Relaxed structures from a DFT study of a Si vacancy near the interface of SiO2 on the polar faces of 4H-SiC (model 3)

They can include metastable forms and reference structures, such as a clean host or a free molecule. Learned potentials proposed many of the starting structures, and made any amorphous part.

A periodic cell (C182H16O124Si237, charge -4), relaxed in HSE06:
559
Lattice="10.6704 11.089 0 -11.524 11.089 0 -0.2774 0.1456 26.3739" pbc="T T T"
C 4.12 4.499 0.604
C 3.271 7.492 0.592
C 3.683 15.58 0.621
C 2.845 18.567 0.592
C 0.033 0.054 0.749
C 1.953 2.184 0.747
C -0.972 3.016 0.734
C 1.151 5.223 0.745
C -5.591 9.639 0.687
C 5.505 9.653 0.684
C -3.497 11.876 0.684
C 7.603 11.883 0.674
C -6.497 12.614 0.703
C 4.596 12.617 0.714
C -1.398 14.101 0.741
C -4.389 14.855 0.68
C 6.697 14.853 0.691
C -1.805 5.969 0.792
C -4.791 6.706 0.772
C 6.311 6.715 0.761
C 0.33 8.174 0.796
C -2.588 8.981 0.819
C 8.51 8.982 0.822
C -8.688 10.411 0.831
C 2.406 10.415 0.835
C -0.395 11.145 0.756
C 1.525 13.273 0.76
C 0.722 16.309 0.757
C -2.23 17.057 0.801
C -0.097 19.261 0.799
Si -7.813 13.842 1.244
Si 0.723 3.5 1.347
Si -2.253 4.245 1.335
Si 2.861 5.743 1.274
Si -6.09 7.937 1.318
Si 5.01 7.946 1.311
Si -6.914 10.884 1.291
Si 4.18 10.887 1.299
Si -1.757 12.354 1.294
Si 9.342 12.358 1.289
Si -4.792 13.118 1.323
Si 6.304 13.116 1.328
Si 3.281 13.837 1.261
Si -2.677 15.332 1.337
Si -5.677 16.075 1.312
Si 5.413 16.07 1.324
Si 2.431 16.826 1.284
Si -0.108 6.457 1.378
Si -3.073 7.204 1.359
Si 2.024 8.663 1.386
Si -0.871 9.445 1.421
Si -3.924 10.18 1.383
Si 7.174 10.187 1.377
Si 0.295 14.586 1.357
Si -0.536 17.546 1.384
Si -3.497 18.295 1.36
Si 1.599 19.748 1.381
Si -1.298 20.536 1.421
Si -9.901 11.635 1.625
Si 1.194 11.634 1.634
C 0.744 3.499 3.227
C -2.246 4.238 3.217
C 2.882 5.733 3.169
C -0.101 6.46 3.249
C -3.085 7.216 3.233
C -6.092 7.94 3.204
C 5.007 7.944 3.195
C -3.935 10.162 3.244
C 7.164 10.166 3.239
C -6.931 10.886 3.195
C 4.164 10.889 3.201
C -1.798 12.365 3.206
C 9.3 12.366 3.2
C -4.8 13.111 3.2
C 6.298 13.11 3.206
C 3.291 13.849 3.176
C -7.805 13.851 3.159
C 0.317 14.587 3.239
C -2.672 15.325 3.219
C -5.667 16.07 3.189
C 5.427 16.068 3.203
C 2.454 16.819 3.185
C -3.51 18.307 3.231
C 2.037 8.669 3.259
C -0.924 9.427 3.285
C -0.527 17.549 3.257
C 1.611 19.755 3.26
C -1.349 20.517 3.287
C -9.913 11.632 3.407
C 1.184 11.633 3.416
Si 2.456 4.005 3.836
Si 4.579 6.217 3.84
Si -3.09 13.599 3.85
Si 8.012 13.6 3.849
Si -6.092 14.347 3.828
Si 5.007 14.343 3.834
Si 2.028 15.089 3.843
Si -3.951 16.566 3.845
Si 4.153 17.304 3.845
Si 0.31 1.795 3.914
Si -0.533 4.738 3.872
Si -3.522 5.475 3.85
Si 1.609 6.944 3.88
Si -1.373 7.696 3.89
Si -4.377 8.432 3.861
Si 6.72 8.433 3.856
Si -7.358 9.17 3.871
Si 3.739 9.168 3.873
Si -2.221 10.652 3.886
Si 8.877 10.655 3.883
Si -5.227 11.389 3.858
Si 5.87 11.385 3.861
Si -8.183 12.138 3.89
Si 2.914 12.134 3.902
Si -0.12 12.881 3.921
Si -0.964 15.826 3.873
Si 1.18 18.034 3.882
Si -1.802 18.787 3.89
Si 0.764 9.886 3.956
Si 0.339 20.977 3.954
C 2.461 4.002 5.717
C -0.524 4.741 5.75
C -3.519 5.475 5.735
C 4.585 6.218 5.715
C -4.379 8.428 5.743
C 6.722 8.43 5.733
C -5.227 11.385 5.74
C 5.871 11.382 5.742
C -3.091 13.602 5.736
C 8.01 13.602 5.736
C -6.085 14.346 5.711
C 5.014 14.344 5.722
C 2.034 15.089 5.735
C -3.944 16.566 5.723
C 4.159 17.305 5.731
C 0.32 1.786 5.777
C 1.61 6.952 5.751
C -1.381 7.698 5.763
C -7.359 9.174 5.755
C 3.737 9.173 5.751
C 0.755 9.904 5.813
C -2.232 10.649 5.766
C 8.868 10.649 5.763
C -8.197 12.13 5.759
C 2.901 12.132 5.776
C -0.109 12.877 5.789
C -0.953 15.829 5.755
C 1.184 18.04 5.764
C -1.804 18.786 5.768
C 0.334 20.99 5.816
Si 0.765 3.515 6.398
Si -2.224 4.245 6.372
Si 2.886 5.722 6.405
Si -0.09 6.469 6.403
Si -3.086 7.201 6.379
Si -6.084 7.938 6.379
Si 5.013 7.93 6.382
Si 2.036 8.664 6.423
Si -0.954 9.414 6.425
Si 7.155 10.145 6.381
Si -3.945 10.151 6.381
Si -6.93 10.899 6.394
Si 4.169 10.884 6.4
Si -9.912 11.646 6.415
Si 1.182 11.637 6.42
Si -1.816 12.375 6.395
Si 9.291 12.376 6.395
Si -4.81 13.118 6.364
Si 6.299 13.109 6.36
Si -7.791 13.864 6.375
Si 3.315 13.858 6.38
Si 0.328 14.602 6.395
Si -2.666 15.335 6.367
Si -5.662 16.079 6.357
Si 5.442 16.071 6.358
Si 2.46 16.809 6.383
Si -0.525 17.555 6.396
Si -3.521 18.289 6.376
Si 1.613 19.761 6.418
Si -1.382 20.506 6.42
C -2.216 4.25 8.24
C -3.083 7.203 8.249
C 5.017 7.929 8.237
C -4.811 13.112 8.233
C 6.296 13.108 8.23
C -7.802 13.852 8.22
C 3.308 13.859 8.25
C -2.652 15.338 8.235
C -5.654 16.082 8.208
C 5.439 16.072 8.233
C -3.507 18.292 8.245
C 0.77 3.507 8.253
C 2.884 5.724 8.253
C -0.088 6.486 8.258
C -6.089 7.933 8.256
C 2.025 8.675 8.275
C -0.956 9.423 8.301
C -3.944 10.142 8.257
C 7.157 10.139 8.253
C -6.936 10.893 8.263
C 4.161 10.884 8.268
C -9.918 11.64 8.295
C 1.178 11.642 8.3
C -1.811 12.372 8.259
C 9.294 12.372 8.256
C 0.336 14.603 8.273
C 2.458 16.811 8.264
C -0.515 17.564 8.276
C 1.609 19.762 8.296
C -1.378 20.509 8.298
Si -3.926 3.753 8.84
Si -0.104 0.061 8.934
Si 2.045 2.298 8.927
Si -0.923 3.013 8.898
Si 4.152 4.485 8.924
Si -1.774 5.984 8.899
Si -4.785 6.713 8.869
Si 6.294 6.708 8.87
Si -2.652 8.916 8.925
Si 5.44 9.635 8.903
Si -5.657 9.661 8.889
Si -8.64 10.408 8.922
Si 2.455 10.377 8.94
Si -0.536 11.145 8.938
Si -3.525 11.879 8.867
Si 7.589 11.867 8.862
Si -6.538 12.644 8.892
Si 4.579 12.614 8.877
Si 1.614 13.367 8.925
Si -1.381 14.095 8.879
Si -4.384 14.855 8.851
Si 3.731 15.574 8.889
Si 0.753 16.328 8.914
Si -2.23 17.069 8.883
Si 2.88 18.528 8.923
Si -0.099 19.287 8.946
Si -3.084 20.001 8.922
Si 1.187 5.24 8.97
Si 3.304 7.437 8.974
Si 0.341 8.187 8.953
C -3.927 3.757 10.695
C 1.01 5.199 10.735
C -4.795 6.716 10.737
C 3.342 7.624 10.742
C -3.525 11.861 10.73
C 7.582 11.86 10.721
C -4.322 14.846 10.699
C -7.24 15.438 10.678
C -5.204 17.804 10.734
C -0.112 0.06 10.835
C -0.947 2.968 10.765
C -1.807 6.008 10.767
C -2.648 8.911 10.829
C -5.657 9.637 10.768
C 5.478 9.665 10.772
C -8.645 10.399 10.809
C 2.433 10.437 10.821
C -0.546 11.161 10.839
C -6.537 12.587 10.763
C 4.57 12.623 10.75
C -9.479 13.374 10.823
C 1.619 13.393 10.825
C -1.361 14.081 10.751
C 3.72 15.578 10.775
C 0.749 16.336 10.806
C -2.201 17.075 10.76
C 2.867 18.52 10.825
C -3.064 19.992 10.825
C 0.336 8.217 10.857
C -0.091 19.299 10.858
Si -2.184 4.258 11.299
Si -5.215 4.984 11.293
Si -4.82 13.125 11.267
Si 6.302 13.11 11.264
Si -2.64 15.333 11.303
Si -5.704 16.062 11.275
Si 0.776 3.579 11.41
Si -0.032 6.45 11.442
Si -3.081 7.16 11.424
Si -6.077 7.915 11.381
Si 4.973 7.9 11.368
Si -3.944 10.141 11.377
Si 7.159 10.147 11.371
Si -6.926 10.888 11.39
Si 4.169 10.87 11.378
Si -9.915 11.668 11.432
Si 1.179 11.656 11.434
Si -1.861 12.383 11.42
Si 9.239 12.388 11.412
Si -7.763 13.932 11.45
Si 0.315 14.608 11.404
Si -3.524 18.242 11.424
Si -9.051 8.699 11.482
Si 2.087 8.652 11.473
Si -0.934 9.427 11.503
Si 3.339 13.863 11.459
Si 2.445 16.791 11.464
Si -0.52 17.571 11.452
Si -1.38 20.531 11.502
C -2.174 4.266 13.128
C -5.24 4.992 13.107
C -4.812 13.087 13.078
C 6.292 13.093 13.071
C -2.619 15.353 13.126
C -5.688 16.076 13.095
C 7.149 10.122 13.241
C 0.729 3.529 13.318
C -3.078 7.113 13.346
C -6.073 7.884 13.256
C 5.025 7.879 13.256
C -3.961 10.115 13.253
C -6.915 10.883 13.279
C 4.192 10.883 13.267
C -9.921 11.679 13.318
C 1.177 11.688 13.319
C -1.916 12.397 13.346
C 9.183 12.397 13.329
C 0.281 14.616 13.285
C -0.06 6.499 13.371
C -9.018 8.72 13.417
C 2.085 8.717 13.443
C 3.371 13.875 13.439
C 2.437 16.769 13.423
C -0.493 17.584 13.371
C -3.507 18.199 13.353
C -0.942 9.465 13.466
C -7.734 13.882 13.467
C -1.374 20.553 13.462
Si 5.899 11.424 13.741
Si 0.238 1.818 13.827
Si -2.804 2.664 13.824
Si -4.353 8.355 13.82
Si 6.722 8.36 13.815
Si -5.206 11.433 13.753
Si -0.189 12.887 13.827
Si -3.254 13.753 13.843
Si 4.208 17.23 13.841
Si -0.545 4.779 13.875
Si -3.548 5.272 13.851
Si 4.594 6.127 13.89
Si 3.854 9.14 13.946
Si -7.245 9.168 13.948
Si -8.171 12.14 13.915
Si 2.938 12.108 13.899
Si -5.899 14.402 13.853
Si 5.23 14.392 13.865
Si -1.02 15.857 13.869
Si -4.027 16.354 13.854
C 2.866 5.685 13.958
Si -1.372 7.675 13.988
Si -10.298 9.996 14.041
Si 0.82 9.981 14.05
Si -2.314 10.661 13.975
Si 8.776 10.679 13.974
Si 1.964 15.005 14.019
Si 1.217 18.088 14.015
Si -1.827 18.778 13.992
Si 2.405 3.965 14.13
Si 1.648 6.981 14.108
C -3.932 3.735 15.077
C -4.366 14.814 15.079
O 0.03 1.78 15.443
O -4.393 8.252 15.45
O 6.761 8.374 15.448
O -5.082 11.637 15.379
O 6.024 11.665 15.36
O -0.34 12.981 15.444
O -0.827 4.855 15.529
O 5.233 6.035 15.461
H -1.449 7.665 15.469
O -8.137 11.906 15.547
O 2.998 11.952 15.532
O -1.29 15.942 15.514
O 4.412 17.023 15.462
H -1.823 18.747 15.476
O -6.877 9.124 15.59
O 4.24 9.145 15.597
O -2.639 10.681 15.619
O 8.469 10.716 15.618
O 2.016 3.469 15.743
O -10.089 10.183 15.7
O 0.988 10.294 15.703
O 1.627 14.745 15.663
O 1.337 18.267 15.665
O 1.428 7.394 15.754
H -3.916 3.725 16.161
H -4.371 14.823 16.164
Si -3.99 11.091 16.424
Si 7.115 11.129 16.415
Si 0.94 2.542 16.527
Si -5.546 8.738 16.465
Si 5.584 8.788 16.47
Si 0.592 13.755 16.496
Si -9.158 11.211 16.576
Si 1.961 11.278 16.567
Si 4.806 6.131 16.988
Si 4.283 17.135 17.049
Si -0.509 4.847 17.102
Si -1 15.983 17.089
O 3.236 6.034 17.238
Si 1.831 6.79 17.179
Si 1.436 17.849 17.215
O -4.797 9.94 17.262
O 6.306 10.006 17.277
O 1.285 12.563 17.325
O 7.47 12.326 17.436
O -9.93 12.411 17.363
O -0.082 3.339 17.511
O -5.87 7.523 17.49
O 5.306 7.591 17.525
O -3.615 12.26 17.466
O -0.41 14.535 17.506
O 0.163 16.974 17.53
O 2.754 16.979 17.497
O 0.737 5.709 17.599
O -8.374 10.51 17.805
O 2.698 10.548 17.803
O 5.071 15.943 17.791
O -6.063 16.005 17.831
O -1.695 5.509 18.015
O -2.19 16.582 18.028
O 1.4 18.944 18.415
O 1.839 7.8 18.466
Si -3.939 12.755 18.937
Si 7.176 12.757 18.931
O -4.522 14.258 18.969
O 6.617 14.272 19.029
Si -5.818 15.203 19.186
Si 5.302 15.194 19.194
Si -1.453 6.275 19.432
Si -8.522 10.536 19.407
Si 2.583 10.528 19.406
Si -1.891 17.361 19.438
O -1.009 18.738 19.447
O -0.581 7.654 19.452
O -7.066 14.27 19.633
O 4.048 14.267 19.639
Si 0.926 8.206 19.731
O -5 11.773 19.687
O 6.098 11.782 19.668
Si 0.495 19.307 19.714
O -9.937 9.827 19.843
O 1.174 9.819 19.849
O -2.553 12.719 19.784
O 8.568 12.654 19.759
O -7.272 9.63 19.931
O 3.843 9.62 19.905
O -2.923 6.691 19.952
O -3.339 17.769 20.014
O -8.467 12.03 20.055
O 2.646 12.021 20.065
O -5.112 5.232 20.324
O -0.715 5.2 20.412
O -5.514 16.276 20.36
O -1.107 16.269 20.366
O 5.88 7.847 20.535
O -5.208 7.886 20.494
Si -4.311 6.568 20.747
Si -7.688 13.272 20.75
Si 3.426 13.263 20.756
Si -4.742 17.623 20.788
Si -6.315 8.94 21.028
Si 4.78 8.931 21.022
O 1.348 7.633 21.204
O 0.955 18.713 21.167
Si -5.255 11.697 21.292
Si 5.858 11.688 21.273
Si 8.64 12.727 21.36
Si -2.493 12.798 21.386
O -5.512 10.164 21.745
O 5.596 10.157 21.722
O -6.515 12.627 21.666
O 4.607 12.626 21.666
O -1.613 3.115 21.8
Si -0.742 4.463 21.84
O -8.605 14.146 21.75
O 2.505 14.13 21.758
O -2.119 14.291 21.832
Si -1.165 15.588 21.822
O -7.261 8.114 22.036
O 3.81 8.149 22.041
O 9.684 11.672 21.987
O -1.421 11.772 22.015
O -3.939 12.343 21.98
O 7.182 12.315 21.96
O 2.804 5.714 22.104
O 2.369 16.778 22.092
O -3.956 6.405 22.322
Si 2.473 7.291 22.31
Si 2.061 18.359 22.293
O 0.273 15.216 22.428
O -4.396 17.444 22.366
O 0.709 4.16 22.452
Si 2.31 4.265 22.625
Si 1.872 15.333 22.623
O -1.854 16.66 22.797
O -1.497 5.431 22.864
O 8.793 9.577 23.278
O -2.355 9.668 23.278
Si -2.869 6.002 23.432
Si 9.505 11.022 23.448
Si -3.263 17.054 23.436
Si -1.607 11.093 23.462
O 2.028 7.613 23.87
O 1.619 18.673 23.857
O -11.223 11.046 24.119
O -0.137 11.067 24.126
O 2.73 4.191 24.202
O -2.389 7.298 24.249
O 2.262 15.272 24.208
O -2.911 18.329 24.341
Si -3.019 8.745 24.429
O 8.576 11.866 24.448
Si -3.462 19.813 24.443
O -3.472 5.016 24.529
O -4.621 8.598 24.543
O 6.455 8.674 24.519
O -2.512 11.95 24.477
O -3.718 15.929 24.47
O 4.805 15.122 24.645
O -6.228 15.266 24.61
O -7.108 9.074 24.693
O 3.966 9.123 24.696
O -5.122 11.069 24.679
O 5.925 11.153 24.69
O -4.455 13.489 24.685
O 6.805 13.563 24.669
O 4.073 6.418 24.765
O 3.657 17.456 24.768
Si 3.923 4.837 25.119
Si -7.91 7.703 25.062
Si 3.173 7.745 25.068
Si 3.472 15.878 25.131
Si -5.695 9.647 25.216
Si 5.38 9.706 25.209
Si -3.947 12.074 25.215
Si 7.164 12.097 25.2
Si -4.766 14.957 25.208
Si 6.305 14.969 25.223
Si -10.705 11.487 25.578
Si 0.389 11.494 25.585
O 1.361 1.967 25.719
O 0.935 13.062 25.731
O -2.545 9.417 25.807
O 8.555 9.403 25.81
O -9.356 10.555 25.795
O 1.737 10.562 25.799
H -1.218 3.185 26.011
H 0.817 5.362 26.022
H 6.052 6.864 26.041
H -6.764 12.742 25.979
H 4.322 12.748 25.991
H -1.637 14.268 26.018
H 0.391 16.446 26.034
H -2.052 6.132 26.078
H -5.05 6.847 26.052
H 0.052 8.334 26.074
H -2.473 17.219 26.087
H -0.378 19.417 26.077
